Computed values

Q: What does HSE06 give for KHBr2 (space group I4/mcm) (+3% shear strain between [001] and [100])?
A: The mean distance to the nearest neighbour is 2.134 Å, the shortest distance from K to its first shell of neighbours is 3.443 Å and the longest distance from K to its first shell of neighbours is 3.527 Å.

Task: estimate the PET-OMat-S (machine-learned potential) result for TaMoN₂ (space group #187).
Answer: lowest optical phonon at the zone centre (negative if imaginary) 148.8 cm⁻¹

Q: What does SevenNet-0 (machine-learned potential) give for Ga₂S₂Te (space group #109) (under biaxial strain of -1% in the (110) plane)?
A: The volume is 26.8 Å³/atom.

Task: estimate the r²SCAN result for W₃CrO₁₂ (space group #8) (+3% equibiaxial strain in (001), other strain components zero) (remark: doubtful).
Answer: theoretical band gap 1.41 eV